Crystal, Space group, System, Theory, Remark, Surface energy per unit area [J m⁻²]
EuNiGe₃, "I4mm, No. 107", "(100) surface plane, film thickness 8.6 Å", HSE, doubtful: it includes the strain energy of another functional's geometry, 0.85
SrBe₂PAs, "I4mm, No. 107", "(100) surface plane, film thickness 7.4 Å", DFT-LDA, doubtful: it includes the strain energy of another functional's geometry, 0.83
Pd₂AgSn, "Fm-3m, No. 225", "(110) surface plane, film thickness 9.0 Å", HSE, doubtful: it includes the strain energy of another functional's geometry, 1.00
VWMo₂Si₈, "Cmm2, No. 35", "(010) surface plane, film thickness 3.9 Å", HSE, doubtful: it includes the strain energy of another functional's geometry, 2.65
CaCoPdGe2, I-4m2, "(100) surface, 8.1 Å film", HSE, doubtful: it includes the strain energy of another functional's geometry, 1.30
Sc₅MnCu₄, "P4/mmm, No. 123", "(110) surface plane, film thickness 6.7 Å", r²SCAN, -, 1.37
ZrPdNiSn, "F-43m, No. 216", "(110) surface plane, film thickness 4.5 Å", HSE, doubtful: it includes the strain energy of another functional's geometry, 1.50
Pb₄SSeTe₂, "C2/m, No. 12", "(010) surface plane, film thickness 8.8 Å", r²SCAN, -, 0.27
scandium digermanide, "Cmcm, No. 63", "(001) surface plane, film thickness 7.6 Å", MACE-MPA-0 (machine-learned potential), -, 1.11
SrPd₂Si₂, "I4/mmm, No. 139", "(100) surface plane, film thickness 10.7 Å", r²SCAN, -, 1.08
Zr₄VN₄, "I4/m, No. 87", "(101) surface plane, film thickness 7.6 Å", rev-vdW-DF2, doubtful: it includes the strain energy of another functional's geometry, 2.51
AgCuTeO, "P4/nmm, No. 129", "(100) surface plane, film thickness 7.5 Å", GGA-PBEsol, doubtful: this method may have relaxed the cell to another structure than the given one, 0.27
ScIrCoGa, F-43m, "(110) surface, 10.7 Å film", PET-OMat-S (machine-learned potential), -, 1.60
RbSbO₂, "C2/c, No. 15", "(001) surface plane, film thickness 4.7 Å", HSE12s+SOC, doubtful: it includes the strain energy of another functional's geometry, 0.24
Rb2CdZn2O4, C2/m, "(110) surface, 6.5 Å film", GGA-PBEsol, doubtful: the reference from which the result counts may be unsound, 0.49
ScInO, R-3m, "(11-20) surface, 10.3 Å film", MACE-MPA-0 (machine-learned potential), -, 0.77
VAu3, P4/nmm, "(101) surface, 9.1 Å film", r2SCAN+SOC, doubtful: it includes the strain energy of another functional's geometry, 1.28
Ag₃Cu₂, "I4/mmm, No. 139", "(110) surface plane, film thickness 4.0 Å", r2SCAN+D4, -, 1.42
Mg₅MnPt₆, "Immm, No. 71", "(001) surface plane, film thickness 6.2 Å", r²SCAN, -, 1.57
Sc3AsTe, P21/m, "(100) surface, 6.4 Å film", DFT-LDA, doubtful: it includes the strain energy of another functional's geometry, 1.18
WRu₂Zn, "P4/mmm, No. 123", "(110) surface plane, film thickness 4.3 Å", HSE, doubtful: it includes the strain energy of another functional's geometry, 2.54
alpha-UB₂C, -, "(001) surface plane, film thickness 8.1 Å", r²SCAN, -, 3.16
SrSnS₂, "P2₁/m, No. 11", "(100) surface plane, film thickness 4.2 Å", r²SCAN, -, 0.45
FrLiZnPo₂, "I-4m2, No. 119", "(100) surface plane, film thickness 6.8 Å", r²SCAN, -, 0.33
Ca4SnP, P4/mmm, "(101) surface, 16.4 Å film", PET-OMat-S (machine-learned potential), -, 0.40
MgRhNiIn, F-43m, "(110) surface, 8.8 Å film", vdW-DF3-opt1, doubtful: it includes the strain energy of another functional's geometry, 1.45
CsCl-type SmRh, -, "(110) surface plane, film thickness 9.7 Å", GGA-PBEsol, -, 1.01
MgLaGa₂Al, "I-4m2, No. 119", "(100) surface plane, film thickness 6.5 Å", DFT-LDA, doubtful: it includes the strain energy of another functional's geometry, 1.29
Mo₃IrPt₂, "P2/m, No. 10", "(100) surface plane, film thickness 9.7 Å", r²SCAN, -, 2.54
La2IrAg, R-3m, "(11-20) surface, 4.2 Å film", r²SCAN, -, 0.89
Pd₃Ag₄, "Immm, No. 71", "(100) surface plane, film thickness 4.2 Å", PET-OMat-S (machine-learned potential), -, 1.18
Y₃GeTe₂, "Immm, No. 71", "(100) surface plane, film thickness 8.4 Å", SOGGA, doubtful: it includes the strain energy of another functional's geometry, 1.13